## reaction Ru(PF3)5(g) + 15 chd(g) → Ru(s) + 15 C6H6(g) + 5 PH3(g) + 15 HF(g), chd: 1,3-cyclohexadiene
CCSD(T) with measured sublimation enthalpies results
change in enthalpy on reaction, ΔH, at 298 K: 5.78 eV

## conversion of MoBr₄(g) + 2 H₂(g) into elemental Mo(s) + 4 HBr(g)
CCSD(T) with measured sublimation enthalpies results
change in enthalpy on reaction, ΔH, at 298 K: -0.17 eV

## the reaction Rh(cod)Cp(g) + 13 NH3(g) → Rh(s) + 13 HCN(g) + 43/2 H2(g), cod: 1,5-cyclooctadiene
ωB97M-V with measured sublimation enthalpies results
remark: this method missed its lab check
change in enthalpy on reaction, ΔH, at 298 K: 23.16 eV